{"formula": "TiNbO4", "case": "(100) thin film, ~10 Å thick ({110} of the parent tetragonal lattice)", "xc": "PBE", "remark": "doubtful: a missing or small moment may come from starting with too little spin, or none", "mean density of states in a window of roughly ±0.2 eV centred on E_F [states/eV per atom]": 0.427}
{"formula": "NbVAsP (100) surface", "sg": "Imm2, #44", "case": "thickness t = 6.6 Å", "xc": "PBE", "mean density of states in a window of roughly ±0.2 eV centred on E_F [states/eV per atom]": 0.881}
{"formula": "TaSTe", "sg": "R3m, #160", "case": "2D sheet, thickness of 2 layers", "xc": "LDA", "mean density of states in a window of roughly ±0.2 eV centred on E_F [states/eV per atom]": 0.747}
{"formula": "zinc blende iron mononitride (110) surface", "sg": "F-43m, #216", "case": "thickness t = 9.0 Å", "xc": "r2SCAN", "mean density of states in a window of roughly ±0.2 eV centred on E_F [states/eV per atom]": 0.594}
{"formula": "Ni3Al2Sb2 (010) surface", "sg": "Cm, #8", "case": "thickness t = 9.8 Å", "xc": "PBE", "mean density of states in a window of roughly ±0.2 eV centred on E_F [states/eV per atom]": 0.521}
{"formula": "CoB", "sg": "Pnma", "case": "(001) surface, 7.8 Å film", "xc": "PBEsol", "mean density of states in a window of roughly ±0.2 eV centred on E_F [states/eV per atom]": 0.724}
{"formula": "D022 NbPd3", "sg": "I4/mmm", "case": "(100) surface, 7.8 Å film", "xc": "PBEsol", "mean density of states in a window of roughly ±0.2 eV centred on E_F [states/eV per atom]": 0.913}
{"formula": "W3MoSTe7", "sg": "Pm, #6", "case": "2D sheet, 1 monolayer", "xc": "PBE+D3(BJ)", "mean density of states in a window of roughly ±0.2 eV centred on E_F [states/eV per atom]": 0.264}
{"formula": "TaNbC2", "sg": "P-6m2", "xc": "PBE", "mean density of states in a window of roughly ±0.2 eV centred on E_F [states/eV per atom]": 0.811, "average v_F [10⁵ m/s]": 3.403}
{"formula": "CuSnO2", "sg": "P4mm", "xc": "PBE+D3", "remark": "doubtful: the k-mesh, or the interpolation on it, may be too coarse", "mean density of states in a window of roughly ±0.2 eV centred on E_F [states/eV per atom]": 0.389, "average v_F [10⁵ m/s]": 3.602}
{"formula": "MgCuAs", "sg": "P4/nmm, #129", "xc": "LDA", "mean density of states in a window of roughly ±0.2 eV centred on E_F [states/eV per atom]": 0.076}
{"formula": "TiW", "sg": "Cmmm, #65", "xc": "PBEsol", "mean density of states in a window of roughly ±0.2 eV centred on E_F [states/eV per atom]": 1.403, "average v_F [10⁵ m/s]": 3.981}
{"formula": "NbSb2 (niobium diantimonide)", "sg": "C2/m, #12", "xc": "RPBE", "remark": "doubtful", "mean density of states in a window of roughly ±0.2 eV centred on E_F [states/eV per atom]": 0.155}
{"formula": "IrNiSi2 (100) surface", "sg": "Pmn21, #31", "case": "thickness t = 3.5 Å", "xc": "LDA", "mean density of states in a window of roughly ±0.2 eV centred on E_F [states/eV per atom]": 0.708}
{"formula": "rock salt lutetium monosulfide (110) surface", "case": "thickness t = 5.6 Å", "xc": "PBEsol", "remark": "doubtful", "mean density of states in a window of roughly ±0.2 eV centred on E_F [states/eV per atom]": 0.668}
{"formula": "CrB-type nickel monoboride (001) surface", "case": "thickness t = 10.4 Å", "xc": "PBE", "mean density of states in a window of roughly ±0.2 eV centred on E_F [states/eV per atom]": 0.288}
{"formula": "rutile vanadium dioxide", "xc": "PBEsol", "mean density of states in a window of roughly ±0.2 eV centred on E_F [states/eV per atom]": 0.502, "DOS spin polarization near E_F [%]": 82.19, "maximum local spin moment [μ_B]": 0.794}
{"formula": "TiVSi4 (110) surface", "sg": "F222, #22", "case": "thickness t = 6.0 Å", "xc": "PBEsol", "mean density of states in a window of roughly ±0.2 eV centred on E_F [states/eV per atom]": 0.839}
{"formula": "Ni3Al4", "sg": "C2/m, #12", "xc": "r2SCAN", "mean density of states in a window of roughly ±0.2 eV centred on E_F [states/eV per atom]": 0.488}
{"formula": "NbWCN (11-20) surface", "sg": "P3m1, #156", "case": "thickness t = 8.8 Å", "xc": "BLYP", "mean density of states in a window of roughly ±0.2 eV centred on E_F [states/eV per atom]": 0.523}
{"formula": "ZrBrCl", "sg": "P4/nmm, #129", "xc": "PW91", "mean density of states in a window of roughly ±0.2 eV centred on E_F [states/eV per atom]": 1.591}
{"formula": "fcc titanium (110) surface", "case": "thickness t = 22.9 Å", "xc": "PBEsol", "mean density of states in a window of roughly ±0.2 eV centred on E_F [states/eV per atom]": 1.622}
{"formula": "CoAuSi2 (010) surface", "sg": "Pmn21, #31", "case": "thickness t = 11.0 Å", "xc": "PBE", "mean density of states in a window of roughly ±0.2 eV centred on E_F [states/eV per atom]": 0.354}
{"formula": "NbW4", "sg": "Fmmm, #69", "xc": "PBE", "mean density of states in a window of roughly ±0.2 eV centred on E_F [states/eV per atom]": 0.410}